Calculated properties

| compound | space group | case | method | remark | result |
|---|---|---|---|---|---|
| 1T-PtS2 | P-3m1 | +1.5% shear strain between [1-100] and [0001] | rev-vdW-DF2 | - | energy relative to the unstrained cell 0.453 meV/atom; shear stress 0.527 GPa |
| tetragonal Nb-Ni-Rh-Al compound Nb₂Ni₃RhAl₆ | I4mm, tetragonal | at a pressure of 10 GPa | PET-MAD-S 1.6 (machine-learned potential) | without LO-TO splitting | top optical phonon 403 cm⁻¹ |